1. Ni4PdPt (space group C2/m): r2SCAN + SOC magnetic anisotropy constant 1.77 MJ/m³, magnetic anisotropy energy 0.20 meV per magnetic atom, magnetic anisotropy field 7.0 T, magnetic hardness parameter 2.34, bound on the energy product 81 kJ/m³